Calculated properties

With HISS, we obtain for O interstitial near the amorphous SiO₂/amorphous InGaZnO₄ interface (site in a-SiO₂ at 1.8 Å from interface no. 1, coordinated by 2 Si in the +2 state and by 2 Si in the -2 state) (remark: one site in one model; the same calculation in HSE06 missed its lab check) an ε(0/-2) − E_VBM, a-InGaZnO₄ of 2.74 eV.